Simulation summary

## HN(CH3)2* → CH3NHCH2* + H* on Ir(111)
r2SCAN+rVV10//rev-vdW-DF2 results
remark: not checked against measurements
reaction energy (each species adsorbed separately): -0.35 eV

## amorphous Si3N4 with 4.3 NH2 and 4.3 NH per nm², reaction CF3COOH → O2CCF3* + H* (opening one of the surface's Si-N bonds), 1.16 nm² cell
HSE06-D3(BJ)//r2SCAN+rVV10 results
remark: not checked against measurements; its edge-sharing tetrahedra may be unusually reactive; one patch of a glass that a learned potential made; the slab has a lower form
reaction energy (from the separated reactants to the adsorbed products): -1.38 eV

## a-HfO2 (6.7 OH/nm²), reaction O-[C3H9Si]* + Hf(MeCp)2Me(OMe) → O-Hf(MeCp)2(OMe)* + [C3H9Si]Me (Hf(MeCp)2Me(OMe) = methoxo(methyl)bis(methylcyclopentadienyl)hafnium) at a full inhibitor layer of (dimethylamino)trimethylsilane (bound by SiMe3(NMe2) + H* → SiC3H9* + C2H7N; 2.5 per nm²), A = 1.19 nm² per cell
ωB97M-V//r2SCAN+rVV10 results
remark: not checked against measurements; one patch of a glass that a learned potential made
reaction energy (from the separated reactants to the adsorbed products): -0.67 eV
reaction energy (from the separated reactants to the separated products): -0.47 eV

## AlBr + H → Al + HBr (all species adsorbed on Mo(111))
RPBE//rev-vdW-DF2 results
remark: this method puts whole depositions too far uphill
reaction energy (each species adsorbed separately): 1.98 eV

## reaction AlH(CH3)2I* + ScI2* → AlH(CH3)I* + Sc(CH3)I2* on the Al/Sc-terminated Al3Sc(111) surface
rev-vdW-DF2 results
remark: this method puts whole depositions too far uphill
reaction energy (each species adsorbed separately): -0.27 eV

## surface reaction RhI* → Rh* + I* on the Al/Rh-terminated RhAl(110) surface
optB88-vdW//rev-vdW-DF2 results
remark: this method puts whole depositions too far uphill
reaction energy (each species adsorbed separately): 0.10 eV

## surface step Al(CH3)2Cl2* + TaCl4* → Ta(CH3)Cl4* + Al(CH3)Cl2* on the aluminum-terminated (110) face of Al3Ta
rev-vdW-DF2 results
remark: this method puts whole depositions too far uphill; the program warned about an electronic state
reaction energy (each species adsorbed separately): 0.38 eV

## reaction Ni(dmap)2* + H* → Ni(dmap)* + Hdmap* on Si-terminated NiSi2(111), Hdmap: 1-dimethylamino-2-propanol, dmap: 1-dimethylamino-2-propoxide
optB88-vdW//rev-vdW-DF2 results
remark: this method puts whole depositions too far uphill
reaction energy (each species adsorbed separately): -2.17 eV